Calculated properties

formula; symmetry; theory; remark; alloy formation enthalpy from the I4/m parent compounds Ba2CaReS6 and Sr2CaReS6 [meV atom⁻¹]
BaSrCaReS6; I-4; PET-OMat-S (machine-learned potential); doubtful: the cell and its end members may not have kept one structure; -0.875